Simulation summary

1. Hf1 K5 N1 O3 (P-1): DFT-r2SCAN largest atomic magnetic moment 0.19 Bohr magnetons, saturation magnetic polarisation Js 0.00 T, energy gain of the FM state over the most stable alternative spin configuration -18 meV per magnetic atom
2. As2 C1 Ca5 (P21/c): DFT-r2SCAN largest atomic magnetic moment 0.11 Bohr magnetons